Simulation summary

Compound, Symmetry, System, Method, Remark, Mean inverse phonon lifetime at 2 THz from defect-induced force-constant changes alone [ns⁻¹], Mean inverse phonon lifetime at 3 THz from defect-induced force-constant changes alone [ns⁻¹], Mean inverse phonon lifetime at 4 THz from defect-induced force-constant changes alone [ns⁻¹], Mean inverse phonon lifetime at 6 THz from defect-induced force-constant changes alone [ns⁻¹], Mean inverse phonon lifetime at 8 THz from defect-induced force-constant changes alone [ns⁻¹], Mean inverse phonon lifetime at 12 THz from defect-induced force-constant changes alone [ns⁻¹]
3C-SiC, F-43m, "B on C's site, charge -1, no free-carrier scattering, 1e20 defects/cm³", PBEsol (partly with r²SCAN force constants) + T-matrix and Boltzmann transport, the same calculation in r2SCAN missed its lab check on dopants that give free carriers; the defect's scattering is probably a little low; the change in the bonds probably reaches beyond the atoms calculated, 0.018, 0.091, 0.32, 2.3, 15, 18